Al2SeS, sheet by DFT (r2SCAN) (remark: doubtful) -> electron band mass 0.56 m_0
ordered InAs₀.₇₅P₀.₂₅ (space group P4̄3m), Ge-for-P substitution, site fraction 1/4 by HSEsol -> computed HOMO-LUMO energy gap ΔEHL 0.000 eV, net spin magnetisation per cell 3 μ_B, max. atomic spin moment ms 0.251 μ_B
Sn₃Si₄ (space group R3m), Al-for-Si substitution (site 1 of 8), 4.17% Al substitution by DFT-PBEsol -> unit-cell edge length a 4.137 Å, unit-cell parameter c 73.18 Å, ⟨d⟩ from the doped site to its 4 NNs 2.550 Å, relative change in volume per atom 0.574 %
YSc₃InN₅(010) (space group Imm2), slab thickness = 4.6 Å by DFT-PBE (remark: doubtful: it includes the strain energy of another functional's geometry) -> surface formation energy 0.85 J/m2
ordered Zn₀.₅Cd₀.₅O (space group P4/mmm) by PBE+D3(BJ) (remark: doubtful) -> density of states within about 0.4 eV of the Fermi energy 0.043 states/eV per atom
TiS₂, neutral Ti vacancy defect in a sheet, 48-atom simulation cell by DFT-PBEsol -> out-of-plane distance between the outermost atoms 2.914 Å, mean outward relaxation of the nearest neighbours around the defect 0.000 Å, max. displacement of host atoms 0.086 Å
Ti2MoN3 (space group Immm) by DFT (r2SCAN) -> computed energy gap 0.00 eV
HfVO4, (110) film, about 7 Å thick ({100} on the underlying tetragonal axes) by DFT-PBE -> magnetization M 0.17 μ_B/atom
BeZrB (space group P6̄m2), Ti-for-Zr substitution, site fraction 1/8 by DFT (r2SCAN) -> density of states within about 0.4 eV of the Fermi energy 0.389 states/eV per atom
Hf2S3Se (space group P3m1), P substituting for S (site 3 of 3), 1 in 12 by DFT (r2SCAN) (remark: doubtful) -> net spin magnetisation per cell 0.222 μ_B, max. atomic spin moment ms 0.047 μ_B
CuAl3 (space group C2/m), B substituting for Al (next to 9 Al and 3 Cu), 1 in 27 by SCAN -> density of states within about 0.4 eV of the Fermi energy 0.350 states/eV per atom
Sn₃Se₄S₂ (space group P1̄), 2D sheet, 2 ML by r2SCAN+D3(BJ) (remark: doubtful) -> hole effective mass mh* harmonically averaged over directions 0.419 m_0